First-principles data

The etch step (*Si)(*SiH)2SiH + HF(g) + HF(g) → (*Si)(*SiH)2SiF + HF(g) + H2(g) (HF replacing H, with a second HF as the proton's relay) on slab of Si(110) whose top-layer atoms are each capped with one H (cell area 1.25 nm²) was studied in RPBE//r2SCAN+rVV10 (remark: r2SCAN+rVV10 missed its lab check on barriers), where its energy barrier from the adsorbed reactants to the transition state equals 1.41 eV, its TS energy relative to isolated reactants equals 1.26 eV and its E<sub>a</sub>,rev (from adsorbed products) equals 2.19 eV.
Within rev-vdW-DF2//r2SCAN+rVV10, the reaction O-H* + SiMeCl3 → O-SiMeCl2* + HCl (first ligand exchange) on α-cristobalite SiO2(101) with 4.9 single silanols per nm² (1.63 nm² cell) (remark: r2SCAN+rVV10 missed its lab check on barriers) is found to have an E<sub>a</sub> (from the adsorbed state) of 0.81 eV, a TS energy relative to isolated reactants of 0.36 eV, an activation barrier for the reverse reaction, starting from the adsorbed products of 1.19 eV and an overall ΔE‡ including the desorption step (greatest rise from any state to any that follows it) of 0.81 eV.